Calculated properties

At the r²SCAN level, Zr₆In₄C₃H₂ (space group R3m) shows a volume of 16.8 Å³/atom.